{"compound": "GaPSe4", "space_group": "P-42c", "method": "optB88-vdW", "remark": "without LO-TO splitting", "top zone-centre optical mode [cm-1]": 409}
{"compound": "KSc2NbO6", "space_group": "#12", "system": "same cell size and shape as KY2NbO6", "method": "DFT-r2SCAN", "remark": "without LO-TO splitting", "top zone-centre optical mode [cm-1]": 767}
{"compound": "PbGe4S2Se3", "space_group": "R3m", "method": "PET-OMat-S (machine-learned potential)", "remark": "without LO-TO splitting", "top zone-centre optical mode [cm-1]": 251}
{"compound": "Ta2PtPd", "space_group": "#65", "system": "(001) in-plane biaxial strain of +1%", "method": "optB88-vdW", "remark": "without LO-TO splitting", "top zone-centre optical mode [cm-1]": 188}